Simulation summary

ordered CsNbI1.5Br1.5 (space group Amm2), -1% equibiaxial strain in (001) by LDA -> calculated smallest valence-to-conduction band gap at the same k-point 0.866 eV
ordered Sn0.25Ge0.25Si0.5O2 (space group C2), +3% equibiaxial strain in (001) by PBE -> calculated smallest valence-to-conduction band gap at the same k-point 3.306 eV